First-principles data

Crystal  Space group  System  Functional  Remark  Result
a-SiO₂ terminated by OH at an areal density of 4.1 nm⁻²  -  band of the antisymmetric Si-O stretch of OH bonded to Si (one mode per cell) at the reacting site before the step (O)2Hf(NEtMe)2* + H2O → (O)2Hf(NEtMe)(OH)* + HNEtMe (earlier: Hf(NEtMe)4 binds at O-H and loses NEtMe as HNEtMe, then the grafted group loses NEtMe as HNEtMe to another O-H), 1.5 nm² cell  r²SCAN+rVV10  such values missed their lab check in r2SCAN+rVV10; one small patch, and a learned potential made the glass  wave number (harmonic) 1018 cm⁻¹
monoclinic HfO2  P21/c  W on Hf's site next to interstitial O, charge -1, spin 1/2, about C1 symmetry  HSE06  -  net spin magnetization summed over all Hf sites 0.02 electrons; net spin magnetization summed over all O sites 0.20 electrons; net spin magnetization summed over all W sites 0.77 electrons
α-aluminum oxide  -  Y replacing Al neighboring the O self-interstitial (Y_Al–Oᵢ), charge +2, spin 1, about C1 symmetry, nucleus: O with 3 Al at 1.88 to 2.00 Å and 1 O at 2.16 Å, with the most spin  PBEsol on HSE06 geometries  -  isotropic hyperfine interaction with the oxygen-17 nucleus -14.3 MHz; ¹⁷O anisotropic hfi parameter (A∥ − a)/2 -41.9 MHz; nuclear quadrupole coupling constant of ¹⁷O -7.73 MHz; Voronoi atomic spin population ρ 0.523 electrons
4H-SiC(11-20) with 1.9 Cl per nm² adsorbed onto the initially bare surface  -  removal of one surface atom as SiCl(g), 1.07 nm² cell  rev-vdW-DF2//r²SCAN+rVV10  not checked against measurements; an upper bound  ΔE_removal at the most favorable site found, with any ligands drawn from the surface 5.16 eV
adsorbate-free Al(111)  -  S atom (in F3S, which has no bond to the surface; bonded to 3 F) of reacted SF6 (split into F3S (with no bond to the surface) and 3 × F (on Al)), coverage 0.91 per nm²  RPBE ΔSCF on r²SCAN+rVV10 geometries  not checked against measurements; other products may be lower; a charge-transfer final state, so the main line may lie higher  S 2p3/2 BE shift from S with 6 bonded F neighbors in SF₆ vapor (WF of the adsorbate-free surface added) -9.22 eV